First-principles data

When Cu-site Pt in AgCuAl6 (Fm-3m) (1 out of 4) is calculated with WC (remark: doubtful: it includes the strain energy of another functional's geometry), the ΔE_sub is -1.78 eV.

We ran PET-OMat-S (machine-learned potential) on Te-site P (site 2 of 3) in Hf2STe3 (Pm) (1 out of 12) (remark: doubtful: it includes the strain energy of another functional's geometry) and found that its ΔE_sub is 0.71 eV.

When Te-site P in Sn2AsTe (R-3m) (1 out of 7) is calculated with r2SCAN, the ΔE_sub is 0.84 eV.

We ran MACE-MPA-0 (machine-learned potential) on Ni-site Au in HfCoNi4 (F-43m) (1 out of 16) and found that its ΔE_sub is 0.66 eV.

We ran r2SCAN on Sc-site Hf in ScCuZrSe4 (Imma) (1 out of 4) and found that its ΔE_sub is 0.93 eV.

When Hg-site Cu (next to 2 Se and 2 Te) in Cd3Hg2Se4Te (P1) (1 out of 6) is calculated with PET-OMat-S+D3(BJ) (machine-learned potential), the ΔE_sub is 0.39 eV.

We ran HSE06 on Co-site Ga in γ′-TaCo3 (1 out of 24) and found that its ΔE_sub is -0.66 eV.

We ran r2SCAN on Li substituting for Ge in Fe3Ge (Pm-3m) (1 in 8) and found that its ΔE_sub is 1.06 eV.

When Sb-site Bi in Mg3Pd4Sb (R-3m) (1 out of 4) is calculated with r2SCAN, the ΔE_sub is 0.75 eV.

When La-site Sr in LaPt2B (P3212) (1 out of 9) is calculated with TM (remark: doubtful: it includes the strain energy of another functional's geometry), the ΔE_sub is 0.77 eV.

We ran optB88-vdW on Sb substituting for Se in Pb3S2Se (C2/c) (1 in 6) (remark: doubtful: it includes the strain energy of another functional's geometry) and found that its ΔE_sub is 1.97 eV.

When Ge-site In (5-fold site) in Ba2MgAu4Ge3 (C222) (1 out of 9) is calculated with PET-OMat-S (machine-learned potential), the ΔE_sub is -0.13 eV.

We ran PET-OMat-S (machine-learned potential) on Zr substituting for Pt in orthorhombic PtSi (Pnma) (1 in 16) and found that its ΔE_sub is 0.70 eV.

We ran r2SCAN+D3(BJ) on S substituting for Se (next to 1 Bi and 5 Sb) in Bi2Sb4Se3Te6 (P1) (1 in 6) and found that its ΔE_sub is -0.03 eV.

When As-site Sn (next to 3 Ga and 1 In) in InGa3N2As2 (Pm) (1 out of 8) is calculated with LDA (remark: doubtful: it includes the strain energy of another functional's geometry), the ΔE_sub is 1.65 eV.

We ran r2SCAN+rVV10 on Al-site Ge in ScFe2Al4 (I4/mmm) (1 out of 16) (remark: doubtful: it includes the strain energy of another functional's geometry) and found that its ΔE_sub is 0.17 eV.